Calculated properties

[PET-OMAD-S+D3(BJ) (machine-learned potential)] B₂Te₅ in I4/m, #87: heat of formation = 0.2 eV per atom